Calculated properties

a-Si38.5Ca3.3O14N44.2
functional: r2SCAN with HSE06's shift
remark: a learned potential made the glass
theoretical Tauc gap: 4.61 eV
refractive index at 633 nm: 1.937

amorphous Si52Ta36Sr12 oxide
functional: hybrid DFT (HSE06)
remark: a learned potential made the glass
theoretical gap with tail states: 5.11 eV